H3LiMg (R3c)
functional: DD-RSH-CAM
calculated minimum direct energy gap less the fundamental gap with the dielectric-dependent range-separated hybrid DD-RSH-CAM: 0.32 eV

BaBi3O5Cl (Cm)
functional: HSE06 hybrid DFT
magnetic moment per atom: 0.00 Bohr magnetons per atom